Simulation summary

Formula & Symmetry & System & Functional & Remark & E_surf [J m-2] \\
\hline
hexagonal Ti3Sn & - & (10-11) facet, thickness t = 3.4 Å & DFT (LDA) & doubtful: it includes the strain energy of another functional's geometry & 2.20 \\
LaPdIn2 & Cmcm & (001) facet, thickness t = 18.7 Å & mBEEF & doubtful: it includes the strain energy of another functional's geometry & 1.00 \\
V6Mo & R-3 & (11-20) surface, 5.6 Å film & DFT-PBEsol & - & 3.22 \\
PdNi2Sn4 & C2/m & (001) facet, thickness t = 10.1 Å & PET-MAD-S 1.6 (machine-learned potential) & - & 1.03 \\
WRuCu2Al6 & Amm2 & (010) facet, thickness t = 4.3 Å & DFT-r2SCAN & - & 1.47 \\
PbSe & P63/mmc & (10-10) surface, 7.3 Å film & DFT-HSE06 & doubtful: it includes the strain energy of another functional's geometry & 0.21 \\
ZrPtGe & Pnma & (001) facet, thickness t = 15.3 Å & DFT-PBEsol & - & 2.34 \\
CoPt2Cu2 & R-3m & (10-11) facet, thickness t = 6.9 Å & DFT-r2SCAN & - & 1.90 \\
Sc2Cr2CSi2 & C2/m & (100) facet, thickness t = 4.2 Å & SevenNet-0 (machine-learned potential) & - & 2.57 \\
Ga2GeSe & I-42d & (110) facet, thickness t = 6.1 Å & vdW-DF-cx & doubtful: it includes the strain energy of another functional's geometry & 0.70 \\
Ti5Nb & Amm2 & (110) surface, 7.8 Å film & r2SCAN+SOC & doubtful: it includes the strain energy of another functional's geometry & 2.06 \\
ScZrZn2 & Cmcm & (010) facet, thickness t = 9.3 Å & DFT-r2SCAN & - & 1.61 \\
TiNbSi & P-62m & (10-10) facet, thickness t = 17.6 Å & mBEEF & doubtful: it includes the strain energy of another functional's geometry & 2.46 \\
U2SbN2 & P-3m1 & (11-20) facet, thickness t = 7.6 Å & DFT (LDA) & doubtful: it includes the strain energy of another functional's geometry & 1.53 \\
Ta3WMn2 & P4/mmm & (110) facet, thickness t = 8.7 Å & DFT-HSE06 & doubtful: it includes the strain energy of another functional's geometry & 3.39 \\
MgCd3SeTe3 & P3m1 & (11-20) surface, 9.0 Å film & DFT-HSE06 & - & 0.22 \\